DFT results

Compound & Space group & System & Method & Remark & Result \\
\hline
In$_2$Au$_4$YLa$_5$ & I4mm & - & HSE06 & doubtful: the average over energy may be far from the value at the Fermi level itself, and can even change the other way & mean density of states in a window of roughly ±0.4 eV centred on E$_F$ 0.652 states/eV per atom \\
V$_3$TaTi$_4$C$_4$ & R3m & - & AM05 & - & mean density of states in a window of roughly ±0.4 eV centred on E$_F$ 0.834 states/eV per atom \\
SnAs$_4$Se$_7$ & P-3m1 & fixed SnSb$_4$Se$_7$ cell & r2SCAN & - & mean density of states in a window of roughly ±0.4 eV centred on E$_F$ 0.263 states/eV per atom \\
Pd6Au2Mg3Cd & I4mm & on the lattice of Pd6Au2Zn3Cd & PBEsol & - & mean density of states in a window of roughly ±0.4 eV centred on E$_F$ 0.248 states/eV per atom \\
Pt$_9$NiMn$_2$ & P-3m1 & - & optB86b-vdW & - & mean density of states in a window of roughly ±0.4 eV centred on E$_F$ 1.092 states/eV per atom; electron spin polarization in an energy window around E$_F$ 1.81 %; largest single-site spin moment (m$_{max}$) 3.632 Bohr magnetons \\
Zn$_3$Rh$_6$NbHf$_2$ & Immm & uniaxial strain ε = -0.75% along [010] & r²SCAN+SOC & - & mean density of states in a window of roughly ±0.4 eV centred on E$_F$ 0.417 states/eV per atom \\
Fe$_4$PdCr & F-43m & - & HSEsol & - & mean density of states in a window of roughly ±0.4 eV centred on E$_F$ 0.323 states/eV per atom; electron spin polarization in an energy window around E$_F$ -16.24 %; largest single-site spin moment (m$_{max}$) 3.802 Bohr magnetons \\
IrRhPt10 & C2/m & +4.5% biaxial strain in the (001) plane, other dimensions held & PBEsol & - & mean density of states in a window of roughly ±0.4 eV centred on E$_F$ 1.671 states/eV per atom; total energy per atom referenced to zero strain 102.7 meV/atom; mean biaxial stress (tension positive) 21.66 GPa \\
InZrSc & Cmcm & - & LDA (VWN) & - & mean density of states in a window of roughly ±0.4 eV centred on E$_F$ 1.238 states/eV per atom \\
MoW$_2$TiSi$_8$ & Cmmm & - & HSE06 & - & mean density of states in a window of roughly ±0.4 eV centred on E$_F$ 0.187 states/eV per atom \\
ordered Hf$_{0.75}$Ti$_{0.25}$Se$_{1.25}$Te$_{0.75}$ & P3m1 & at 4 GPa & HSE06 & - & mean density of states in a window of roughly ±0.4 eV centred on E$_F$ 0.202 states/eV per atom \\
Ta$_2$HfO$_4$ & I4$_1$/amd & - & r²SCAN+D3(BJ) & doubtful & mean density of states in a window of roughly ±0.4 eV centred on E$_F$ 0.300 states/eV per atom \\
CoPdCaP$_2$ & F222 & - & PBEsol & - & mean density of states in a window of roughly ±0.4 eV centred on E$_F$ 0.588 states/eV per atom; electron spin polarization in an energy window around E$_F$ -24.54 %; max. Γ phonon freq. (computed cell) 394.3 1/cm; largest single-site spin moment (m$_{max}$) 0.829 Bohr magnetons \\
AlTi & Pmma & - & TM & - & mean density of states in a window of roughly ±0.4 eV centred on E$_F$ 0.924 states/eV per atom \\
Al$_4$PtNi & P4/mmm & - & WC & - & mean density of states in a window of roughly ±0.4 eV centred on E$_F$ 0.415 states/eV per atom \\
ordered LaW$_2$Si$_{0.5}$Ge$_{1.5}$C & I4mm & uniaxial strain ε = +0.8% along [110] & r2SCAN & - & mean density of states in a window of roughly ±0.4 eV centred on E$_F$ 0.403 states/eV per atom; total energy per atom referenced to zero strain 1.241 meV/atom; applied uniaxial stress (σ > 0 for tension) 2.977 GPa \\